DFT results

According to scalar-relativistic ωB97M-V, an isolated neutral C–F atom pair (lowest-energy state found, zero impact parameter, as a function of c.m. collision energy) (remark: not checked against measurements) has a classical turning point at 1000 eV of 0.2291 Å and a classical turning point at 3000 eV of 0.1255 Å.
At the r2SCAN level, ZrCo6Ge6 (space group P6/mmm) (structure optimized with r2SCAN) shows a resistivity–mean free path product for transport along a, constant-λ approximation of 31.5 ×10⁻¹⁶ Ω m², a ρλ along the c axis at constant λ of 7.59 ×10⁻¹⁶ Ω m² and a ρ_0λ from the directionally averaged conductivity in the constant-mean-free-path approximation of 15.4 ×10⁻¹⁶ Ω m².